Calculated properties

Task: estimate the ωB97X-D3(BJ) result for the gas-phase insertion MoHCp(CO)3 + SiCl2 → Mo(SiHCl2)Cp(CO)3.
Answer: Mo-H distance (broken bond, in the product) 3.46 Å, Mo-H Mayer bond order (broken bond, in the product) 0.00, Mo-Si distance (new bond in the product) 2.49 Å, Mo-Si Mayer bond order (new bond in the product) 0.85, Si-H distance (new bond in the product) 1.48 Å and Si-H Mayer bond order (new bond in the product) 0.95

Q: What does ωB97X-D3(BJ) give for the gas-phase ligand exchange CpMo(CO)2(allyl) + SiH(CH3)3 → CpMo(CO)2H + Si(CH2CHCH2)(CH3)3?
A: The Mo-H distance (new bond in the first product) is 1.67 Å, the Mo-H Mayer bond order (new bond in the first product) is 0.80, the Hirshfeld charge on the Mo in the first product is 0.36 e, the Si-C distance (new bond in the second product) is 1.89 Å, the Si-C Mayer bond order (new bond in the second product) is 1.03 and the Hirshfeld charge on the Si in the second product is 0.39 e.